crystal  symmetry  system  theory  remark  result
V3NbAl2N2  P3m1  -  r²SCAN  -  average volume per atom 12.1 Å3/atom
InSnO3  P-31m  -  r²SCAN  -  onset of the high-absorption region (α ≥ 10/μm) 3.145 eV; reflectance R at λ = 589 nm 14.29 %; real part of the complex refractive index at 589 nm 2.193; real part of the complex refractive index at 193 nm 1.616; extinction coefficient k at 193 nm 0.719
Mg2PbSe2Te  Cmc21  on the lattice of Mg2CdSe2Te  HSE  -  electron effective mass 0.56 m_e
Ga4Se3S  P63mc  at 4.5 GPa  r2SCAN+D3(BJ)  -  average volume per atom 21.5 Å3/atom
Rb2MoOCl5  I4mm  +2% biaxial strain in the (110) plane  SevenNet-l3i5 (machine-learned potential)  -  average volume per atom 30.0 Å3/atom
TiMnTe4  P-3m1  +1.5% biaxial strain in the (0001) plane  r2SCAN+rVV10  -  average volume per atom 27.6 Å3/atom
Cu2ZnHfSe3Te  Cm  -  GGA-PBEsol  doubtful  electron effective mass 0.20 m_e
PbMgSn2SeS3  Cm  -  MGGAC  -  electron effective mass 0.31 m_e
C6H11NO2  Pna21  at 2 gigapascals  r2SCAN+D3(BJ)  -  electron effective mass 1.89 m_e
SnGeSe2  Pmn21  -  r2SCAN+rVV10  -  average volume per atom 25.4 Å3/atom
TiV2Mo  Fm-3m  -  LDA  -  incompressibility 204 GPa
KAg3ZrSe2S2  Cmm2  (001)-plane biaxial strain: +3%  GLLB-SC  -  electron effective mass 0.32 m_e
Ti15Al6Bi2As  Fmmm  -  GGA-PBEsol  -  average volume per atom 16.5 Å3/atom
SrTlO6Br  P312  on the lattice of SrTlO6I  GGA-PBEsol  -  incompressibility 63 GPa
C6H14Cl4CoP2  P21/c  -  B1WC  -  net spin moment 0.11 μB/atom
NbAuGa  P63/mmc  -  r²SCAN  -  DOS near EF (about ±0.2 eV) 0.580 states/eV per atom; G_VRH 69.92 GPa; VRH Young's modulus 184.7 GPa; single-crystal elastic constant C11 283.0 GPa; single-crystal elastic constant C12 157.7 GPa; single-crystal elastic constant C13 108.0 GPa
Li5NBr2  Immm  ε_biax = +3% in the (001) plane, all other strains zero  GGA-PBEsol  -  calculated VBM–CBM gap 1.94 eV
Sc3CoAl  P63/mmc  -  r²SCAN  -  mass per unit volume 3.662 g/cc; average nearest-neighbour interatomic distance 2.594 Å; cell length a 6.826 Å; c-axis lattice parameter 4.962 Å; average distance from the Al site to its 12 nearest neighbors 3.240 Å
C2N4O4Se3  C2/c  in the C2N4O4S3 lattice  r2SCAN+D3(BJ)  -  calculated minimum vertical band gap 1.230 eV
ZrS  P4/nmm  uniaxial strain ∥ [100]: +2%  r²SCAN  -  DOS near EF (about ±0.2 eV) 0.634 states/eV per atom; mean carrier speed at the Fermi energy 4.791 10⁵ m/s; total energy per atom referenced to zero strain 1.940 meV/atom; applied uniaxial stress (σ > 0 for tension) 1.838 GPa
CsTlIn2Cl4  P2/m  -  HSE12  doubtful  reciprocal of the direction-averaged inverse hole effective mass 1.313 m_e
TaPCl  Cm  -  r2SCAN+D3(BJ)  -  average volume per atom 18.9 Å3/atom
BaSbAs2  C2/m  -  r²SCAN  -  DOS near EF (about ±0.2 eV) 0.050 states/eV per atom
KRuO3  P21/c  -  GGA-PBEsol  doubtful: the cell isn't fully relaxed  net spin moment 0.05 μB/atom